Formula  Symmetry  System  Method  Remark  net magnetization [μ_B/atom]
La₂FeAlO₆  I4/m  (100) surface plane, 5.4 Å film  HISS  not the ground state  0.50
Hf₂VTe₆  C2/m  nanosheet, 2 layers  rVV10  -  0.18
Ti₅Mn₄Fe  P4/mmm  (101) surface plane, 11.5 Å film  DFT-PBEsol  -  0.36
TbPd₂Sn  -  (110)-oriented slab, about 10 Å thick, with Pb for the outermost Sn  DFT-PBEsol  -  1.50
Cs₂AuMnBr₆  I4/mmm  (100) surface plane, 15.4 Å film  HISS  -  0.40
Fe2InGa3Se8  C2  -  DFT-HSE06  -  0.57
Ru₂Rh₂Co₅Pt  C2/m  -  DFT-PBEsol  -  0.78
CrAl  -  (110)-oriented slab, about 11 Å thick, with In for the outermost Al  WC  doubtful  0.20
MnCuGa  -  (112̄0)-oriented slab, about 8 Å thick  DFT-r2SCAN  -  1.23
IrCoPbO6  P-31m  -  DFT-PBEsol  -  0.09
Zr₆PdSe₂  -  (101̄0)-oriented slab, about 13 Å thick (on the ordered crystal's own axes), with Ti for the outermost Zr  DFT-r2SCAN  -  0.24
Cr2Al3  P4132  (001) surface, 11.3 Å film  DFT-PBEsol  doubtful: the cells may be in different spin or electronic states, so their differences needn't come from the stated change  0.04